Computed values

* orthorhombic strontium copper scandium selenide (SrCuScSe₃) in Cmcm: r2SCAN average phonon frequency of the Sr atoms 100 cm⁻¹, average phonon frequency of the Cu atoms 123 cm⁻¹, average phonon frequency of the Sc atoms 183 cm⁻¹, average phonon frequency of the Se atoms 142 cm⁻¹
* B1 CaS: r2SCAN highest phonon frequency ω_max 350 cm⁻¹, highest zone-center longitudinal optical phonon frequency 350 cm⁻¹, mean phonon frequency 201 cm⁻¹, θD (from mean phonon frequency) 386 K, largest phonon DOS gap 0 cm⁻¹, zero-point energy correction 37.5 meV/atom; vs expt.: zone-centre LO phonon = 342 cm⁻¹
* wurtzite MgTe, negative charge carriers (e⁻): PBEsol on HSE06 bands + SOC drift mobility μd at T = 300 K 410 cm²/Vs, weighted mobility μw at 300 K 32 cm²/Vs, diffusivity at 300 K 11 cm²/s, momentum relaxation time at 300 K 44 fs, acoustic-phonon resistivity share ρac/ρ to the nearest 5% 10, conductivity effective mass at 300 K 0.19 m0
* iridarsenite (IrAs₂) in P2₁/c, calculated at 300 K: r2SCAN phonon thermal conductivity in the a direction inside one 100 nm grain 12 W/(m·K), single-grain lattice thermal conductivity κl (b axis, 100 nm grain) 14 W/(m·K), c-axis κph within one 100 nm crystallite 13 W/(m·K)
* monoclinic LiHSO₄ in P2₁/c: r2SCAN+rVV10 highest phonon frequency ω_max 3067 cm⁻¹, highest zone-center longitudinal optical phonon frequency 3067 cm⁻¹, mean phonon frequency 678 cm⁻¹, θD (from mean phonon frequency) 1300 K, largest phonon DOS gap 1598 cm⁻¹, zero-point energy correction 126.0 meV/atom
* Ba2Co(SeO3)2Cl2 in Pnnm: r2SCAN+U gravimetric heat capacity at constant volume (298 K) 0.407 J g⁻¹ K⁻¹
* Ag2HgSnTe2Se2 in Fmm2: r2SCAN+rVV10 (remark: has imaginary modes; may be too low, without LO-TO splitting) highest phonon frequency ω_max 216 cm⁻¹
* cubic Sr-Ca-Ag-Bi compound SrCaAgBi in F4̄3m, hole transport: r2SCAN + SOC (remark: The undoped crystal's own electrons and holes change the coefficient by 10 μV/K or more up to 10¹⁹ per cm³ at 300 K, up to 10²⁰ at 600 K and up to 10²⁰ at 900 K, and the second set's often at heavier doping and lower temperature too. Those values, of which some even have their sign reversed, hang on the gap, and on giving electrons and holes the same relaxation time. r2SCAN usually makes a gap too narrow. HSE06 gives these bands a gap of 0.05 eV) Seebeck coefficient at 900 K and a carrier concentration of 1e+18 cm⁻³ -29 μV K⁻¹, Seebeck coefficient at 900 K and a carrier concentration of 1e+19 cm⁻³ -21 μV K⁻¹, Seebeck coefficient at 900 K and a carrier concentration of 1e+20 cm⁻³ 48 μV K⁻¹, Seebeck coefficient at 900 K and a carrier concentration of 1e+21 cm⁻³ 89 μV K⁻¹
* herbertsmithite (Cu₃Zn(OH)₆Cl₂): r2SCAN and HSE06 position of the strongest infrared absorption band 3454 cm⁻¹, integrated IR intensity (strongest peak) 6675 km/mol, ΣI_IR 13864 km/mol, maximum polar LO phonon wavenumber 3541 cm⁻¹
* CaMg3O4 in Pmmm, at 600 K: r2SCAN median phonon mean free path for heat conduction 12 nm, median velocity of the phonons responsible for heat conduction 5.2 km s⁻¹, median lifetime of heat-carrying phonons 2.1 ps
* NiF3 in R-3: r2SCAN+U pressure coefficient of the highest-frequency mode 6.2 cm-1/GPa, mode gamma of the highest-energy phonon 0.52, min. Grüneisen γ (modes ≥ 50 cm-1) 0.31, bulk modulus of elasticity 53 GPa
* orthorhombic potassium silver tantalum sulfide (K₂AgTaS₄) in Fddd: r2SCAN+rVV10 (remark: has imaginary modes; without LO-TO splitting) highest optical phonon frequency at Γ 436 cm⁻¹
* monoclinic CuSnSbSe₃ in P2₁/m: HSE06 + SOC σ/τ at zero doping and T = 300 K 1.4e-05 ×10¹⁸ per Ω m s, σ/τ at zero doping and T = 600 K 0.025 ×10¹⁸ per Ω m s, σ/τ at zero doping and T = 900 K 0.38 ×10¹⁸ per Ω m s
* monoclinic indium gallium antimonide (InGa₂Sb₃) in Cc, calculated at 600 K: r2SCAN+rVV10 lattice contribution to the thermal conductivity 5.8 W/(m·K), lattice thermal conductivity κ_pure of isotopically pure material 5.9 W/(m·K), lattice thermal conductivity of a polycrystal with 100 nm grains 2.8 W/(m·K), lattice thermal diffusivity αL 4.3 mm²/s, CV per unit volume 1.35 MJ/(m³ K), heat-capacity-weighted mean anharmonic linewidth relative to frequency (%) 1.6
* trigonal yttrium copper scandium oxide (YCu₂ScO₄) in P3̄m1, hole transport: r2SCAN + SOC Seebeck coefficient at 300 K and a carrier concentration of 1e+18 cm⁻³ 828 μV K⁻¹, Seebeck coefficient at 300 K and a carrier concentration of 1e+19 cm⁻³ 629 μV K⁻¹, Seebeck coefficient at 300 K and a carrier concentration of 1e+20 cm⁻³ 430 μV K⁻¹, Seebeck coefficient at 300 K and a carrier concentration of 1e+21 cm⁻³ 230 μV K⁻¹
* cubic barium zirconium sulfide (Ba₆ZrS₈) in Fm3̄m, hole transport: r2SCAN + SOC Seebeck coefficient at 600 K and a carrier concentration of 1e+18 cm⁻³ 771 μV K⁻¹, Seebeck coefficient at 600 K and a carrier concentration of 1e+19 cm⁻³ 572 μV K⁻¹, Seebeck coefficient at 600 K and a carrier concentration of 1e+20 cm⁻³ 374 μV K⁻¹, Seebeck coefficient at 600 K and a carrier concentration of 1e+21 cm⁻³ 179 μV K⁻¹